Computed values

Formula & Space group & Method & Remark & Result \\
\hline
HgK6S4 & P6_3mc & HSE06 & - & calculated Eg^dir 2.66 eV; calculated SOC-corrected band gap 2.65 eV; calculated direct band gap with SOC 2.65 eV \\
PtPd4Ti & Cmmm & r2SCAN & - & CIE L* 85; CIE a* 1; CIE b* -1; CIE 1976 a,b chroma 2 \\
ZnIrNiTi & I-4m2 & r2SCAN & - & Bader partial charge averaged over Ti sites 1.52 e; Bader partial charge averaged over Ni sites -0.32 e; Bader partial charge averaged over Ir sites -1.43 e; Bader partial charge averaged over Zn sites 0.24 e \\
CsAgPbF6 & P312 & r2SCAN & - & mean Bader atomic volume of cesium 38.3 Å3; mean Bader atomic volume of silver 21.6 Å3; mean Bader atomic volume of lead 13.2 Å3; mean Bader atomic volume of fluorine 17.5 Å3 \\
NiNaAsO4 & R-3 & r²SCAN+U & - & magnetic moment 0.0 μB per atom \\
Al2Au4Sr3 & C2/m & r2SCAN & metallic, and in good metals electrons carry most of the heat & B/G 2.84; vl 3.05 km/s; shear wave velocity 1.49 km/s; average elastic wave velocity vm 1.68 km/s; Debye temp. 171 K; κL,min 0.39 W/mK \\
Hg2Dy & P6/mmm & r2SCAN & - & net spin magnetisation M_spin of the non-4f electrons with SOC 0.21 μB per formula unit \\
Ba2Ni7P4 & Pmn21 & r2SCAN & - & Drude plasma energy ħΩ_p 1.96 eV; root-mean-square Fermi velocity 1.85 ×10⁵ m/s; ρλ 26.0 ×10⁻¹⁶ Ω m²; ħω_p,min 1.47 eV; maximum plasma frequency 2.53 eV; product of resistivity and electron mean free path along the most favourable axis 16.8 ×10⁻¹⁶ Ω m² \\